First-principles data

SiHCl₃ on an unpassivated rutile TiO₂(110) surface, adsorbed without dissociation, 0.87/nm² by r²SCAN+rVV10 (remark: at best metastable, as a reacted form is lower in r2SCAN+rVV10) -> closest bonding distance of adsorbate Cl to surface Ti 2.90 angstrom, largest change in Si–Cl bond distance upon adsorption 0.024 angstrom, largest change in Si–H bond distance upon adsorption -0.008 angstrom